Relaxed structures from a DFT study of Sn on In's site at the P core of the 30° Shockley partial in InP (F-43m)

They can include metastable forms and reference structures, such as a clean host or a free molecule. Learned potentials proposed many of the starting structures, and made any amorphous part.

The defect in the dipole's cell (In287P288Sn, charge +1), relaxed in r2SCAN:
576
Lattice="22.3452 -20.4671 0.9988 21.172 20.4671 -0.9253 0 0 16.707" pbc="T T T"
P 13.007 9.794 -0.404
In 27.549 7.216 -0.256
P 27.513 9.774 -0.257
In 15.439 10.635 -0.274
In 29.908 10.639 -0.341
P 17.897 6.388 -0.226
P 25.143 6.372 -0.196
In 20.318 7.227 -0.191
P 20.285 9.782 -0.206
In 22.699 10.627 -0.203
P 15.467 13.194 -0.248
P 22.698 13.185 -0.162
In 17.891 14.043 -0.171
In 25.103 14.033 -0.199
In 25.219 3.816 -0.135
P 17.965 16.6 -0.077
P 25.128 16.592 -0.115
In 20.386 17.468 -0.056
In 15.864 0.44 0.035
In 22.941 0.412 0.024
P 13.525 -0.481 0.144
In 27.998 -2.979 0.235
In 13.552 -3.039 0.296
P 30.53 -7.229 0.392
P 32.976 -3.741 0.369
In 11.176 -6.57 0.486
In 32.951 -6.319 0.485
P 11.227 -4.051 0.497
P 8.737 -7.284 0.622
In 6.345 -3.013 0.741
In 35.416 -2.926 0.85
P 6.393 -0.442 0.878
In 4.057 0.462 0.996
P 42.967 -0.439 1.099
In 40.569 0.424 1.166
P 35.62 -0.395 1.28
P 4.406 2.999 1.257
In 6.839 3.848 1.322
P 6.928 6.395 1.425
In 35.926 3.886 1.519
P 9.976 -0.639 1.636
P 35.968 6.438 1.559
In 9.367 7.219 1.629
P 11.887 2.921 1.718
P 33.522 3.127 1.69
In 31.145 7.285 1.703
P 31.129 9.832 1.731
In 11.801 10.68 1.668
In 14.306 3.828 1.843
P 14.247 6.384 1.767
P 28.762 6.385 1.827
P 16.654 9.787 1.825
In 26.311 10.623 1.838
In 28.827 3.824 1.889
P 21.525 6.375 1.904
In 16.675 7.23 1.853
In 23.938 7.221 1.893
P 23.903 9.778 1.883
In 19.076 10.632 1.881
P 19.091 13.19 1.92
P 26.304 13.182 1.875
In 21.505 14.042 1.936
P 31.264 -0.454 1.979
P 19.184 2.975 1.955
P 26.427 2.968 1.957
In 21.599 3.82 1.969
P 21.564 16.602 2.029
In 23.973 17.464 2.001
P 24.176 -0.443 2.11
In 12.246 0.407 2.145
In 19.349 0.426 2.134
In 26.577 0.414 2.071
P 16.946 -0.428 2.187
P 19.536 -17.483 2.296
In 21.939 -16.617 2.25
P 22.004 -14.061 2.335
In 21.994 -6.391 2.34
P 21.929 -3.837 2.263
In 17.103 -2.982 2.301
In 24.343 -2.993 2.27
In 33.509 0.66 2.334
In 17.197 -13.192 2.399
In 24.412 -13.202 2.351
P 17.201 -10.638 2.428
P 24.445 -10.648 2.372
In 19.607 -9.792 2.378
In 26.866 -9.809 2.415
P 26.859 -7.252 2.382
P 19.583 -7.237 2.359
P 14.709 -3.848 2.412
P 29.233 -3.839 2.356
In 31.653 -2.949 2.394
In 14.752 -6.406 2.45
In 29.279 -6.394 2.461
In 9.963 -3.108 2.481
P 31.731 -10.679 2.564
In 12.373 -9.82 2.568
P 12.356 -7.268 2.611
P 34.165 -7.215 2.601
In 7.531 -6.44 2.718
In 36.6 -6.396 2.829
P 7.559 -3.886 2.777
In 7.829 0.423 2.808
P 36.659 -3.838 2.92
In 39.105 -3.007 3.018
P 2.974 -0.441 3.101
P 39.373 -0.458 3.236
In 0.584 0.434 3.162
In 36.981 0.375 3.349
P 8.138 2.929 3.368
P 37.102 2.959 3.571
In 10.596 3.733 3.748
P 10.589 6.314 3.731
In 34.773 7.268 3.666
In 32.381 3.986 3.806
P 32.344 6.515 3.795
In 13.008 7.221 3.837
P 13.008 9.791 3.774
In 29.924 10.655 3.832
In 27.556 7.234 3.917
P 27.523 9.792 3.918
In 15.435 10.64 3.903
P 15.456 13.202 3.93
P 15.523 2.97 3.97
P 30.036 2.967 3.964
In 17.954 3.818 4.027
In 25.218 3.82 4.038
P 17.888 6.374 3.952
P 25.151 6.378 3.978
In 20.31 7.221 3.987
P 20.286 9.779 3.97
In 22.701 10.63 3.974
P 22.714 13.191 4.013
In 17.881 14.042 4.011
In 25.123 14.047 3.978
In 30.123 0.387 4.107
P 22.814 2.968 4.065
P 17.943 16.6 4.113
P 25.19 16.611 4.059
In 20.361 17.462 4.126
P 27.732 -0.453 4.198
P 20.581 -0.438 4.208
In 15.662 0.425 4.237
In 22.977 0.417 4.189
P 23.131 -17.475 4.338
In 20.721 -2.99 4.347
In 18.319 -16.628 4.395
In 25.543 -16.608 4.353
P 25.629 -14.053 4.436
In 20.792 -13.207 4.431
P 23.208 -7.242 4.436
P 18.318 -3.84 4.382
P 25.565 -3.849 4.377
In 27.984 -2.994 4.419
P 13.22 -0.434 4.371
P 18.388 -14.065 4.474
In 28.049 -13.202 4.508
P 20.813 -10.649 4.463
P 28.094 -10.644 4.516
In 16 -9.799 4.528
In 23.224 -9.797 4.458
P 15.975 -7.247 4.521
In 18.377 -6.395 4.451
In 25.628 -6.403 4.461
P 32.991 -3.727 4.543
In 13.475 -2.988 4.478
P 13.601 -10.654 4.624
In 30.521 -9.788 4.632
P 30.535 -7.22 4.568
In 11.113 -6.361 4.674
In 32.955 -6.308 4.66
P 11.057 -3.766 4.692
P 8.732 -7.257 4.797
In 6.432 -3.004 4.907
In 35.458 -2.967 5.021
P 6.739 -0.441 4.997
In 4.293 0.425 5.134
In 33.596 0.654 5.131
P 42.882 -0.444 5.29
In 40.491 0.428 5.371
P 4.448 2.98 5.413
P 35.844 -0.47 5.483
In 6.882 3.819 5.462
P 6.938 6.379 5.582
In 35.955 3.895 5.678
P 35.978 6.444 5.741
In 9.367 7.215 5.786
In 11.799 10.681 5.84
P 11.838 2.889 5.926
P 33.568 3.104 5.863
P 14.232 6.362 5.946
In 31.139 7.295 5.901
P 31.127 9.84 5.912
In 14.275 3.799 6.033
In 28.815 3.829 6.03
P 28.756 6.39 6
In 16.662 7.219 6.027
P 16.65 9.778 5.998
In 26.31 10.617 6.015
P 19.187 2.974 6.128
P 26.418 2.968 6.131
In 21.602 3.819 6.144
P 21.527 6.374 6.079
In 23.939 7.218 6.066
P 23.902 9.775 6.059
In 19.073 10.626 6.056
P 19.094 13.185 6.092
P 26.297 13.174 6.058
In 21.508 14.041 6.106
P 31.472 -0.381 6.182
P 21.571 16.601 6.192
In 23.979 17.472 6.155
P 16.966 -0.436 6.283
P 24.149 -0.449 6.302
In 19.363 0.425 6.269
In 26.539 0.414 6.272
In 21.917 -16.614 6.43
P 21.926 -3.84 6.45
P 19.513 -17.48 6.476
P 21.999 -14.057 6.513
In 24.408 -13.194 6.519
P 24.446 -10.64 6.548
P 19.582 -7.237 6.544
In 21.993 -6.393 6.522
P 14.709 -3.856 6.537
P 29.261 -3.814 6.53
In 17.102 -2.989 6.456
In 24.34 -2.998 6.452
In 17.206 -13.189 6.576
P 17.203 -10.635 6.613
In 19.61 -9.792 6.558
In 26.867 -9.792 6.595
P 26.868 -7.235 6.561
In 14.757 -6.412 6.607
In 29.292 -6.374 6.637
In 31.683 -2.904 6.57
In 12.103 0.404 6.565
P 31.732 -10.681 6.736
In 12.374 -9.825 6.704
P 12.359 -7.274 6.701
P 34.162 -7.215 6.777
In 7.525 -6.455 6.905
In 9.925 -3.102 6.921
In 36.597 -6.399 7.018
P 7.527 -3.905 6.998
P 36.647 -3.843 7.128
In 39.085 -2.993 7.208
P 3.003 -0.43 7.184
In 7.681 0.443 7.229
In 0.606 0.434 7.276
P 39.313 -0.441 7.462
In 36.92 0.454 7.606
P 8.094 2.964 7.587
P 9.93 -0.625 7.748
P 37.103 3.009 7.763
In 34.76 7.28 7.841
In 10.564 3.754 7.941
P 10.579 6.328 7.905
P 13.008 9.794 7.948
In 32.366 3.902 7.954
P 32.352 6.457 7.961
In 13.004 7.225 8.01
In 29.907 10.639 8.012
P 15.55 2.976 8.144
P 30 3 8.129
P 17.895 6.387 8.127
In 27.549 7.215 8.097
P 20.284 9.781 8.147
P 27.512 9.773 8.096
In 15.439 10.634 8.079
P 15.467 13.194 8.106
In 30.179 0.453 8.211
P 22.811 2.965 8.244
In 17.968 3.836 8.199
In 25.219 3.816 8.218
P 25.142 6.371 8.158
In 20.316 7.226 8.162
In 22.698 10.626 8.151
P 22.698 13.183 8.191
In 17.891 14.043 8.182
In 25.103 14.03 8.155
P 25.127 16.589 8.238
P 27.785 -0.436 8.344
P 17.964 16.6 8.277
In 20.386 17.467 8.297
P 20.534 -0.434 8.393
In 15.86 0.442 8.389
In 22.941 0.412 8.377
P 23.137 -17.476 8.502
In 25.551 -16.61 8.49
In 20.703 -2.985 8.524
P 13.52 -0.478 8.495
In 18.332 -16.618 8.585
P 25.631 -14.056 8.598
In 20.796 -13.204 8.61
P 20.819 -10.647 8.641
In 23.229 -9.795 8.635
P 23.216 -7.24 8.613
In 18.363 -6.39 8.629
In 25.635 -6.396 8.639
P 18.295 -3.833 8.56
P 25.579 -3.841 8.554
In 13.55 -3.036 8.65
In 27.998 -2.979 8.589
P 18.392 -14.059 8.655
In 28.055 -13.213 8.656
P 28.094 -10.653 8.689
In 15.983 -9.795 8.705
P 15.955 -7.237 8.701
P 30.531 -7.225 8.745
P 32.977 -3.739 8.722
P 13.574 -10.629 8.801
In 30.519 -9.794 8.802
In 11.176 -6.568 8.841
In 32.951 -6.316 8.837
P 11.226 -4.048 8.852
P 8.737 -7.284 8.973
In 6.343 -3.013 9.09
In 35.417 -2.925 9.203
P 6.388 -0.442 9.223
In 4.052 0.46 9.34
P 42.965 -0.44 9.454
In 40.568 0.424 9.522
P 35.621 -0.394 9.634
P 4.402 2.998 9.592
In 6.832 3.849 9.636
P 6.928 6.395 9.764
In 35.927 3.886 9.873
P 35.968 6.438 9.913
P 9.976 -0.631 9.992
P 33.522 3.127 10.044
In 9.367 7.218 9.962
In 11.8 10.68 10.017
P 11.881 2.922 10.077
P 14.246 6.384 10.116
In 31.146 7.285 10.056
P 31.13 9.832 10.085
In 14.302 3.829 10.2
In 28.827 3.824 10.242
P 28.762 6.385 10.18
In 16.675 7.23 10.205
In 23.937 7.22 10.246
P 16.654 9.787 10.178
P 23.903 9.777 10.236
In 19.076 10.632 10.235
In 26.311 10.622 10.192
P 26.304 13.181 10.228
P 31.264 -0.454 10.333
P 19.182 2.974 10.306
P 26.427 2.968 10.311
In 21.598 3.82 10.322
P 21.524 6.375 10.257
P 19.091 13.191 10.274
In 21.505 14.042 10.289
In 26.576 0.414 10.425
P 21.565 16.602 10.383
In 23.974 17.462 10.352
P 16.946 -0.428 10.538
P 24.175 -0.443 10.463
In 12.25 0.411 10.501
In 19.348 0.425 10.487
In 21.939 -16.619 10.607
P 21.929 -3.837 10.616
In 24.343 -2.993 10.624
P 19.536 -17.483 10.656
P 22.003 -14.062 10.691
In 24.411 -13.204 10.685
P 24.445 -10.649 10.726
In 19.607 -9.792 10.729
P 26.859 -7.253 10.741
P 19.583 -7.237 10.712
In 21.994 -6.391 10.693
P 29.233 -3.84 10.711
In 17.104 -2.982 10.653
In 31.653 -2.95 10.748
In 33.509 0.66 10.687
In 17.197 -13.192 10.752
P 17.201 -10.638 10.781
In 26.865 -9.809 10.77
In 14.752 -6.406 10.803
In 29.279 -6.394 10.814
P 14.709 -3.848 10.763
In 9.962 -3.106 10.836
P 31.73 -10.68 10.913
In 12.374 -9.821 10.921
P 12.356 -7.269 10.964
P 34.164 -7.215 10.954
In 7.532 -6.444 11.069
P 7.56 -3.889 11.125
In 36.6 -6.396 11.182
In 7.818 0.409 11.155
P 36.659 -3.838 11.274
In 39.105 -3.008 11.371
P 2.974 -0.438 11.452
In 0.581 0.432 11.516
P 39.372 -0.459 11.591
In 36.98 0.374 11.704
P 8.135 2.953 11.744
P 37.101 2.959 11.926
In 34.772 7.268 12.019
In 10.632 3.748 12.121
P 10.594 6.321 12.076
P 32.344 6.514 12.149
P 13.008 9.792 12.126
In 32.38 3.985 12.16
In 13.019 7.225 12.188
In 29.925 10.654 12.185
P 15.527 2.969 12.322
P 30.036 2.967 12.317
P 17.889 6.374 12.306
P 25.151 6.378 12.332
In 20.311 7.222 12.34
In 27.556 7.234 12.27
P 20.286 9.78 12.324
P 27.524 9.791 12.272
In 15.436 10.642 12.257
In 22.701 10.63 12.328
P 15.455 13.202 12.283
In 25.122 14.044 12.331
P 22.815 2.969 12.417
In 17.958 3.818 12.38
In 25.218 3.821 12.391
P 22.713 13.191 12.366
In 17.881 14.042 12.365
P 25.187 16.611 12.413
In 22.977 0.417 12.542
In 30.123 0.387 12.46
P 17.943 16.6 12.467
In 20.362 17.462 12.48
P 27.732 -0.453 12.551
P 20.582 -0.438 12.561
In 15.666 0.424 12.591
P 23.141 -17.477 12.7
In 25.547 -16.596 12.669
P 18.318 -3.84 12.734
P 25.565 -3.848 12.732
In 20.721 -2.989 12.7
P 13.224 -0.437 12.723
In 18.317 -16.628 12.751
P 18.387 -14.065 12.828
P 25.618 -14.05 12.787
In 20.79 -13.206 12.782
In 28.034 -13.211 12.822
P 20.81 -10.648 12.817
In 23.221 -9.797 12.809
P 23.207 -7.242 12.789
In 18.377 -6.395 12.803
In 25.627 -6.402 12.816
In 13.478 -2.991 12.831
In 27.984 -2.994 12.773
P 28.095 -10.657 12.876
In 16 -9.8 12.881
P 15.975 -7.247 12.874
P 30.533 -7.225 12.923
P 32.99 -3.73 12.897
P 13.601 -10.655 12.977
In 30.521 -9.793 12.98
In 11.114 -6.363 13.026
In 32.954 -6.312 13.013
P 11.059 -3.767 13.045
P 8.732 -7.257 13.15
In 6.433 -3.026 13.257
P 6.744 -0.455 13.344
In 35.457 -2.969 13.374
In 4.306 0.397 13.483
In 33.595 0.653 13.485
P 42.882 -0.444 13.645
In 40.489 0.428 13.725
P 35.842 -0.472 13.837
P 4.464 2.989 13.77
Sn 6.885 3.817 13.817
P 6.933 6.361 13.929
In 35.953 3.895 14.032
P 35.977 6.444 14.095
In 9.399 7.207 14.142
P 33.566 3.104 14.217
In 11.797 10.674 14.194
P 11.853 2.884 14.285
P 14.234 6.363 14.3
In 31.139 7.296 14.255
P 31.127 9.84 14.266
In 14.293 3.8 14.389
In 28.815 3.83 14.384
P 21.527 6.375 14.432
P 28.756 6.39 14.353
In 16.666 7.22 14.381
In 23.94 7.219 14.42
P 16.651 9.779 14.352
P 23.902 9.775 14.413
In 19.074 10.627 14.409
In 26.31 10.617 14.369
P 19.095 13.186 14.446
P 26.298 13.175 14.412
P 31.471 -0.382 14.535
P 19.191 2.974 14.481
P 26.418 2.969 14.484
In 21.605 3.82 14.497
In 21.509 14.043 14.46
P 21.574 16.604 14.546
In 23.982 17.475 14.509
P 16.97 -0.437 14.636
In 19.366 0.425 14.622
In 26.539 0.415 14.626
P 24.148 -0.447 14.655
P 19.516 -17.48 14.83
In 21.919 -16.611 14.785
P 21.925 -3.839 14.803
In 17.104 -2.99 14.81
In 24.338 -2.996 14.806
P 21.995 -14.055 14.867
In 17.204 -13.188 14.929
In 24.4 -13.189 14.873
P 24.443 -10.638 14.901
In 19.608 -9.791 14.911
In 26.864 -9.796 14.949
P 19.581 -7.236 14.897
P 26.867 -7.239 14.915
In 21.992 -6.393 14.875
P 14.711 -3.857 14.89
P 29.26 -3.817 14.884
In 31.682 -2.906 14.924
In 12.113 0.393 14.918
P 17.202 -10.634 14.966
In 14.758 -6.414 14.961
In 29.291 -6.377 14.99
P 31.722 -10.693 15.089
In 12.374 -9.827 15.057
P 12.359 -7.276 15.054
P 34.158 -7.222 15.131
In 7.527 -6.457 15.26
In 9.929 -3.105 15.272
In 36.594 -6.402 15.372
P 7.529 -3.905 15.354
P 36.645 -3.846 15.482
P 3.01 -0.421 15.538
In 39.083 -2.994 15.561
In 0.607 0.434 15.628
In 7.675 0.408 15.577
P 39.312 -0.442 15.815
P 8.07 2.959 15.912
In 36.918 0.453 15.959
P 9.936 -0.624 16.1
P 37.101 3.008 16.116
In 34.76 7.281 16.195
In 10.593 3.768 16.291
In 32.365 3.902 16.307
P 10.58 6.333 16.27
P 32.352 6.457 16.315
In 13.013 7.226 16.368
P 15.558 2.975 16.499
P 29.999 3 16.482
In 30.178 0.453 16.564
P 22.811 2.966 16.598
In 17.975 3.837 16.553
P 20.535 -0.433 16.748
P 27.785 -0.436 16.697
P 23.15 -17.475 16.849
In 18.329 -16.618 16.937
In 25.559 -16.595 16.885
P 18.295 -3.833 16.915
P 25.578 -3.84 16.906
In 20.703 -2.985 16.878
P 18.391 -14.058 17.008
P 25.624 -14.047 16.953
In 20.793 -13.201 16.966
In 28.045 -13.223 17.046
P 28.097 -10.664 17.036
P 20.817 -10.645 16.995
In 23.227 -9.793 16.991
P 23.215 -7.239 16.966
In 18.362 -6.39 16.983
In 25.634 -6.395 16.991
In 15.983 -9.795 17.06
P 15.954 -7.237 17.056
P 13.574 -10.628 17.155
In 30.521 -9.798 17.162
